compound	symmetry	case	functional	remark	result
NiAs2O6	P-31m	-	r2SCAN+U	-	formation energy per atom -1.42 eV per atom
SrRu2Zn2B	P4/mmm	-	r2SCAN, intrinsic part, bands filled at 300 K	without its moments	SHC for spin along the spin-current direction (r2SCAN) 235 ħ/e S/cm; intrinsic spin Hall conductivity calculated with r²SCAN 210 ħ/e S/cm
SrSCl	Immm	-	phonons at Γ and the response to a field (r2SCAN+U)	-	static dielectric constant used in AMSET 6.5; effective polar optical phonon energy 29 meV
Li3Ir2In3	R3m	(0001) face	r2SCAN+rVV10	-	E_surf 1.10 J/m²
Ag3ZnF6	P21/c	-	r2SCAN	the magnetic order is undecided	net magnetic moment μ 0.10 μB per atom
Zr3GeO8	I-42m	-	PBE0	-	bandgap calculated with the PBE0 hybrid functional 6.49 eV
BiSc3S6	Fdd2	(001) surface	r2SCAN+rVV10	-	E_surf 0.54 J/m²
Gd2MgNi2	P4/mbm	-	Meep, on r2SCAN	-	wire-grid PER at 248 nm 16.8 dB; TM transmittance of the wire-grid polarizer at 248 nm 42 %
Ac3Pt7Cu2	R-3m	-	r2SCAN	-	net magnetic moment μ 0.00 μB per atom
LaHg2Bi	P4/mmm	gap: HSE06, wavelength: 248, period: 100, width: 30, height: 150	Meep, on PBEsol	-	wire-grid PER at 248 nm 21.4 dB; TM transmittance of the wire-grid polarizer at 248 nm 46 %
ScHf3	Pm-3m	-	r2SCAN	-	spin polarization of the current (negative for minority spin) 0.00 %; lowest Drude plasma frequency in any crystal direction 4.25 eV; maximum directional plasma frequency ωp,max 4.25 eV; resistivity scaling figure of merit ρ0 × λ 9.2 10⁻¹⁶ Ω m²; resistivity × electron MFP, best axis 9.2 10⁻¹⁶ Ω m²; ρλ along the worst axis 9.2 10⁻¹⁶ Ω m²
CoRu7	P-6m2	-	r2SCAN	-	formation energy per atom 0.08 eV per atom
LiNiCu3	Cmcm	-	r2SCAN	-	net magnetic moment μ 0.00 μB per atom
Rh2Cu	P-3m1	-	r2SCAN	-	theoretical density 11.35 g cm⁻³; energy relative to competing phases 48 meV atom⁻¹; atomization energy per atom 4.88 eV per atom; D(EF) 1.00 per eV per atom
Na3Cd4	Immm	-	r2SCAN+rVV10	-	ratio of the second-largest to the largest principal plasma energy 0.83; total solar absorptance of a smooth, flat surface 17 %; visible light transmission (VLT) at 10 nm film thickness 35 %; −Re(ε)/Im(ε) at a wavelength of 633 nm 2.33; reflectance at 633 nm 82 %; reflectance difference between polarizations at 633 nm 24 points
Y2Zr2N3	R-3m	-	PBEsol	-	formation energy per atom -1.61 eV per atom